Calculated properties

Formula & Case & Method & Remark & Initial-state Ga 1s binding energy relative to the average for gallium in the defect-free film [eV] & Change in the atom's initial-state Ga 1s binding energy on introducing the defect [eV] \\
\hline
indium gallium oxide (amorphous, 1 In per 5 Ga) & Ga atom (bonded to 5 O; 3.85 Å from the defect) at interstitial H (charge -1; as H on metal; nearest metals Ga at 1.6 Å, In at 2.0 Å, In at 3.3 Å, Ga at 3.4 Å and Ga at 3.5 Å) & r²SCAN & not checked against measurements; a learned potential made the glass; usually not the lowest form at this charge; without the cell's charged background, about 0.2 eV higher per unit of positive charge; with the core hole its sign may differ & -0.43 & 0.08 \\